According to TPSS, ZnPb3Te4 (space group P-43m) (remark: doubtful: the cell and its end members may not have kept one structure) has an energy of mixing from ZnTe and PbTe in the F-43m structure of 47.34 meV/atom. According to DFT-PBEsol, tetragonal ZnPbTe2 (space group P-4m2) (remark: doubtful: the cell and its end members may not have kept one structure) has an energy of mixing from ZnTe and PbTe in the F-43m structure of 65.58 meV/atom.